crystal  system  functional  remark  formation energy per NH replacing one O of the pristine slab, using NH3 and producing H2O (negative if favorable) [eV]
free-standing HfO2 slab (parent phase: tetragonal P42/nmc, orientation: (001), cation layers: 6)  indexed on a 3.6 × 3.6 × 5.2 Å cell, with 2 × (O replaced by NH) on each face per 25 Å² cell  HSE06 on r2SCAN+rVV10 geometries  not checked against measurements; the bare film is only metastable; it may have no barrier to the lower form; only metastable  1.060